First-principles data

formula, system, theory, remark, result
a-Si3N4 with F and NH after structural rearrangement, "recoil ejection of SiF from the surface, 1.16 nm² cell, 0 K, one simulation of a 16.52 eV kick along the outward normal to the whole SiF unit, which is anchored by 3 Si-N bonds and whose Si sits 1.49 Å below the top atom", r2SCAN molecular dynamics, a learned potential made the glass, perpendicular kinetic energy E⊥ of SiF at 81.41 fs 1.42 eV; perpendicular kinetic energy E⊥ of SiF at 103.91 fs 1.09 eV
amorphous HfO2 with 6.7×10¹⁴ OH/cm², "reaction [C2H3O2]* + Hf(OtBu)4 → OtBu* + [C2H3O2]Hf(OtBu)3* (Hf(OtBu)4 = tetrakis(tert-butoxo)hafnium) at a full inhibitor layer of acetic acid (bound by AcOH + OH* → C2H3O2* + H2O; 6.7 per nm²), supercell area of 1.19 nm²", ωB97M-V//r2SCAN+rVV10, not checked against measurements; one patch of a glass that a learned potential made; other bonds change too, ΔE_rxn (separated reactants → adsorbed products) 0.65 eV
gas-phase reaction ZnMeF → ZnF + Me, -, a collision-limit estimate on ωB97M(2)//PBE0-D3(BJ), not checked against measurements, log10 of the upper-bound first-order rate constant (s⁻¹) in the high-pressure limit at 200 °C -17.9; log10 of the upper-bound first-order rate constant (s⁻¹) in the high-pressure limit at 300 °C -11.7; log10 of the upper-bound first-order rate constant (s⁻¹) in the high-pressure limit at 400 °C -7.3
gas-phase dissociative ionization e⁻ + ZrCl2(OEt) → ZrCl2 + OEt⁺ (rearranged) + 2 e⁻, -, r2SCAN-D4//ωB97X-D3(BJ), not checked against measurements, thermochemical threshold at 0 K 11.53 eV
gas-phase dissociative ionization e⁻ + V(O)Me → VO + CH3⁺ + 2 e⁻, -, B2GP-PLYP-D3(BJ)//ωB97X-D3(BJ), not checked against measurements, thermochemical threshold at 0 K 12.02 eV
amorphous In-Ga-Zn-O (In:Ga:Zn = 1:4:1), "O atom (bonded to 1 In, 1 Ga and 1 Zn at 1.88 to 2.13 Å), pristine, quenched model 2", r2SCAN with semicore states, such values missed their lab check; a learned potential made the glass, ¹⁷O quadrupole coupling C_Q (eQV_zz/h) 2.51 MHz
solid Ti(C7H9N)Br4 (C7H9N has SMILES Cc1cccc(C)n1), "crystal type: molecular, space group: C2, formula units per primitive cell: 2", r2SCAN+rVV10//rev-vdW-DF2, the same calculation in rev-vdW-DF2 missed its lab check on differences between like compounds, static sublimation energy without vibrational contributions 122.0 kJ mol⁻¹; solid-to-gas enthalpy change at 298 K 117.8 kJ mol⁻¹
amorphous InGaZnO4, "O atom (bonded to 3 In and 1 Ga; 3.07 Å from the defect) at interstitial H (charge -1; as H on metal; nearest metals In at 1.8 Å, In at 1.8 Å, Ga at 2.7 Å, Ga at 3.1 Å and In at 3.2 Å)", HSE06 on r2SCAN geometries, such values missed their lab check; a learned potential made the glass; usually not the lowest form at this charge, ¹⁷O quadrupole coupling C_Q (eQV_zz/h) 1.81 MHz